Calculated properties

At the r2SCAN+rVV10 level, BiBa₆As₂Cl₃ [#12] shows a nearest neighbours (Ba–As) of 3.24 Å, a nearest neighbours (Ba–Cl) of 3.27 Å and a nearest neighbours (Ba–Bi) of 3.38 Å.

According to r2SCAN, AgPt₄Pu [#216] has a nearest neighbours (Pt–Pt) of 2.66 Å, a nearest neighbours (Pt–Ag) of 3.13 Å and a nearest neighbours (Pu–Pt) of 3.14 Å.

According to r2SCAN, CePt2In2 [P21/m] has a nearest neighbours (Pt–In) of 2.72 Å and a nearest neighbours (Ce–Pt) of 2.87 Å.

According to r2SCAN, Ni₁₂Ce₂As₇ [#174] has a nearest neighbours (Ni–As) of 2.24 Å and a nearest neighbours (Ce–As) of 3.02 Å.

According to r2SCAN+rVV10, C₂₄H₃₅I₂NO₅ [#1] has a nearest neighbours (H–I) of 2.53 Å.

According to r2SCAN+rVV10, BSeF [#12] has a nearest neighbours (B–F) of 1.34 Å and a nearest neighbours (B–Se) of 2.10 Å.

At the r2SCAN+rVV10 level, C4H10O2SSn [Pnma] shows a nearest neighbours (H–C) of 1.09 Å, a nearest neighbours (C–O) of 1.26 Å, a nearest neighbours (H–S) of 1.34 Å and a nearest neighbours (Sn–C) of 2.13 Å.

At the r2SCAN level, CuPdSb₂ [#164] shows a nearest neighbours (Pd–Cu) of 2.64 Å and a nearest neighbours (Pd–Sb) of 2.75 Å.

According to r2SCAN, Zn₂Cu₆Mn [#12] has a nearest neighbours (Cu–Cu) of 2.54 Å, a nearest neighbours (Cu–Zn) of 2.54 Å and a nearest neighbours (Mn–Cu) of 2.57 Å.

At the r2SCAN level, Sn₄Ti₃Zr₂ [#14] shows a nearest neighbours (Ti–Sn) of 2.69 Å and a nearest neighbours (Zr–Sn) of 2.93 Å.

At the r2SCAN+rVV10 level, C₄H₁₂ClP [#186] shows a nearest neighbours (C–H) of 1.09 Å, a nearest neighbours (C–P) of 1.78 Å and a nearest neighbours (H–Cl) of 2.70 Å.

According to r2SCAN, ordered LaNiIn₀.₅Al₀.₅ [#8] has a nearest neighbours (Ni–Al) of 2.43 Å, a nearest neighbours (La–Ni) of 2.63 Å and a nearest neighbours (Ni–In) of 2.65 Å.

At the r2SCAN level, Co₅Cr₂V [#139] shows a nearest neighbours (Co–Co) of 2.49 Å, a nearest neighbours (V–Co) of 2.49 Å and a nearest neighbours (Cr–Cr) of 2.50 Å.

At the r2SCAN level, Sc₄B₃C₄ [#65] shows a nearest neighbours (B–C) of 1.46 Å and a nearest neighbours (Sc–C) of 2.11 Å.

According to r2SCAN, CuRa₂PoO₆ [#139] has a nearest neighbours (Cu–O) of 1.98 Å, a nearest neighbours (Po–O) of 2.04 Å and a nearest neighbours (Ra–O) of 2.89 Å.

According to r2SCAN, Hf3VZn8 [R3m] has a nearest neighbours (Zn–Zn) of 2.54 Å, a nearest neighbours (Hf–Zn) of 2.94 Å and a nearest neighbours (V–Zn) of 2.97 Å.

According to r2SCAN+U+rVV10, VBrCl3 [P21/m] has a nearest neighbours (V–Cl) of 2.14 Å and a nearest neighbours (V–Br) of 2.28 Å.

At the r2SCAN+U+rVV10 level, WK₂Br₆ [#87] shows a nearest neighbours (W–Br) of 2.53 Å and a nearest neighbours (K–Br) of 3.39 Å.

At the r2SCAN+U+rVV10 level, VO₂Te [#12] shows a nearest neighbours (V–O) of 1.87 Å and a nearest neighbours (Te–Te) of 2.94 Å.

At the r2SCAN level, PtIr₄Sc₅ [#123] shows a nearest neighbours (Sc–Ir) of 2.78 Å and a nearest neighbours (Sc–Pt) of 2.84 Å.

According to r2SCAN+rVV10, YTlFr₂I₆ [#225] has a nearest neighbours (Y–I) of 3.00 Å, a nearest neighbours (Tl–I) of 3.29 Å and a nearest neighbours (Fr–I) of 4.45 Å.

At the r2SCAN level, InAuCa [#194] shows a nearest neighbours (Au–In) of 2.78 Å and a nearest neighbours (Ca–Au) of 3.30 Å.

At the r2SCAN level, strontium dioxide [#62] shows a nearest neighbours (O–O) of 1.50 Å and a nearest neighbours (Sr–O) of 2.54 Å.

According to r2SCAN+U, ZrNp₃Rb₂O₁₂ [#166] has a nearest neighbours (Np–O) of 1.98 Å, a nearest neighbours (Zr–O) of 2.09 Å and a nearest neighbours (Rb–O) of 3.37 Å.